Computed values

We ran HSE06 on the neutral molybdenum vacancy (15-fold site) in Mo9NiSi6 in C2, No. 5 (calculated in a cell of 32 atoms) and found that its electronic density of states near the Fermi level (within about 0.4 eV) is 0.447 states/eV per atom.
We ran LDA on antimony substituting for bismuth (next to 4 Se and 2 Te) in Bi3TeSe3 in P21/m, No. 11 (1 out of 12) and found that its electronic density of states near the Fermi level (within about 0.4 eV) is 0.308 states/eV per atom.
When molybdenum substituting for tungsten in Ta3W in P4/mmm, No. 123 (1 out of 8) is calculated with PBEsol, the electronic density of states near the Fermi level (within about 0.4 eV) is 1.064 states/eV per atom.
When CuNi5Te8 in I-4m2, No. 119 is calculated with HSE06, the electronic density of states near the Fermi level (within about 0.4 eV) is 0.479 states/eV per atom.
When Nb4SiC2 in Cmcm, No. 63 is calculated with BEEF-vdW, the electronic density of states near the Fermi level (within about 0.4 eV) is 0.421 states/eV per atom.
We ran PBEsol on neutral interstitial boron in Ca4Cu in P-1, No. 2 (calculated in a cell of 30 atoms) and found that its electronic density of states near the Fermi level (within about 0.4 eV) is 1.007 states/eV per atom.
When gadolinium substituting for indium in fluorite-type AuIn2 (1 out of 16) is calculated with HSE06 (remark: doubtful), the electronic density of states near the Fermi level (within about 0.4 eV) is 0.300 states/eV per atom.
We ran r2SCAN on Fe3Al in Fm-3m and found that its electronic density of states near the Fermi level (within about 0.4 eV) is 0.763 states/eV per atom, its spin polarisation near the Fermi level is -54.52 % and its largest local spin magnetic moment μ_spin is 2.632 μB. Measurements on it find an ordered moment of 1.46 μB (D03, for Fe, 298 K, A site, neutron diffraction).
We ran HSE06 on gold substituting for niobium in niobium gallium carbide MAX phase in P63/mmc, No. 194 (doped with 6.25% gold) and found that its electronic density of states near the Fermi level (within about 0.4 eV) is 0.318 states/eV per atom.
We ran r2SCAN on the neutral oxygen vacancy (next to 1 Zr) in La6ZrO12 in R-3, No. 148 (calculated in a cell of 38 atoms) and found that its electronic density of states near the Fermi level (within about 0.4 eV) is 0.880 states/eV per atom.
We ran HSEsol on Hf3Ti2Sb3 in P63/mcm, No. 193 and found that its electronic density of states near the Fermi level (within about 0.4 eV) is 0.623 states/eV per atom.
When Ti3InN in C2/m, No. 12 is calculated with r2SCAN+SOC, the electronic density of states near the Fermi level (within about 0.4 eV) is 0.636 states/eV per atom.
We ran vdW-DF2 on the neutral niobium vacancy (site 1 of 5) in Nb14VSn in P4/mmm, No. 123 (calculated in a cell of 32 atoms) and found that its electronic density of states near the Fermi level (within about 0.4 eV) is 1.182 states/eV per atom.
We ran PBEsol on Mg3Y3PdCuAl in P3, No. 143 and found that its electronic density of states near the Fermi level (within about 0.4 eV) is 0.740 states/eV per atom.
When Pd2PtF9 in P321, No. 150 is calculated with r2SCAN, the electronic density of states near the Fermi level (within about 0.4 eV) is 0.320 states/eV per atom.
We ran HSE06 on a neutral Ge vacancy in Ba3Ge2Si2 in Immm (35-atom cell) and found that its electronic density of states near the Fermi level (within about 0.4 eV) is 0.462 states/eV per atom.
When monoclinic barium bismuth oxide in C2/m, No. 12 is calculated with LDA, the electronic density of states near the Fermi level (within about 0.4 eV) is 0.111 states/eV per atom.
When the neutral hafnium vacancy (next to 2 S and 4 Se) in a sheet of Hf2TaSSe5 (calculated in a cell of 27 atoms) is calculated with optB88-vdW (remark: doubtful), the electronic density of states near the Fermi level (within about 0.4 eV) is 0.273 states/eV per atom.
We ran AM05 on a neutral Ti-on-In antisite in Ti3Au2In in P4/mmm (24-atom cell) and found that its electronic density of states near the Fermi level (within about 0.4 eV) is 1.310 states/eV per atom and its largest local spin magnetic moment μ_spin is 0.001 μB.
We ran HSE06 on FeRh2Se4 in P-1 and found that its electronic density of states near the Fermi level (within about 0.4 eV) is 0.218 states/eV per atom and its largest local spin magnetic moment μ_spin is 2.073 μB.
We ran PBEsol on In substituting for Si (next to 4 Si and 4 Zr) in ZrSi2 in C2/c (1 in 20) and found that its electronic density of states near the Fermi level (within about 0.4 eV) is 0.227 states/eV per atom.
When Sc4SeS3 in Cmmm, No. 65 is calculated with r2SCAN, the electronic density of states near the Fermi level (within about 0.4 eV) is 0.481 states/eV per atom.
When potassium substituting for strontium in cubic strontium ferrate(IV) (1 out of 8) is calculated with r2SCAN+rVV10, the electronic density of states near the Fermi level (within about 0.4 eV) is 0.147 states/eV per atom, the spin polarisation near the Fermi level is 2.80 % and the largest local spin magnetic moment μ_spin is 3.210 μB.
We ran PBEsol on copper substituting for germanium (next to 1 Al, 3 Mg and 3 Y) in MgYAlGe2 in P3m1, No. 156 (1 out of 12) and found that its electronic density of states near the Fermi level (within about 0.4 eV) is 0.280 states/eV per atom.
We ran r2SCAN on silicon substituting for oxygen in rutile vanadium(IV) oxide in P42/mnm, No. 136 (doped with 25% silicon) and found that its electronic density of states near the Fermi level (within about 0.4 eV) is 0.414 states/eV per atom, its spin polarisation near the Fermi level is 45.84 %, its total magnetic moment per cell is 2.043 μB and its largest local spin magnetic moment μ_spin is 1.404 μB.
When TaTi5In2 in I4/mmm, No. 139 is calculated with PBEsol, the electronic density of states near the Fermi level (within about 0.4 eV) is 1.302 states/eV per atom, the maximum zone-centre vibrational frequency of the computational cell is 251.3 1/cm and the mixing energy relative to Ti3In and Ta3In in the P4/mmm structure is -50.17 meV atom⁻¹.
When Br substituting for S in Fe2SSe in P4mm (1 in 8) is calculated with r2SCAN+rVV10, the electronic density of states near the Fermi level (within about 0.4 eV) is 0.502 states/eV per atom, the spin polarisation near the Fermi level is -6.36 %, the total magnetic moment per cell is 56.76 μB and the largest local spin magnetic moment μ_spin is 3.326 μB.
We ran r2SCAN+D3(BJ) on bismuth substituting for platinum (site 2 of 2) in ZrTa2Pt2Se10 in P3m1, No. 156 (1 out of 6) and found that its electronic density of states near the Fermi level (within about 0.4 eV) is 0.329 states/eV per atom.
We ran PBEsol on IrIn5 in I4/mcm, No. 140 and found that its electronic density of states near the Fermi level (within about 0.4 eV) is 0.384 states/eV per atom.
When neutral iron on the rhodium site in CrFe4Rh in F-43m, No. 216 (calculated in a cell of 24 atoms) is calculated with HISS, the electronic density of states near the Fermi level (within about 0.4 eV) is 0.359 states/eV per atom, the spin polarisation near the Fermi level is -20.36 %, the total magnetic moment per cell is 65.3 μB and the largest local spin magnetic moment μ_spin is 3.555 μB.
When germanium substituting for silicon in CoAl6Si2 in P-62m, No. 189 (doped with 25% germanium) is calculated with optB86b-vdW, the electronic density of states near the Fermi level (within about 0.4 eV) is 0.257 states/eV per atom.
When the neutral tin vacancy in Mn2AgSnSe4 in I-42m, No. 121 (calculated in a cell of 32 atoms) is calculated with SOGGA11, the electronic density of states near the Fermi level (within about 0.4 eV) is 0.106 states/eV per atom, the total magnetic moment per cell is 0.000 μB and the largest local spin magnetic moment μ_spin is 4.024 μB.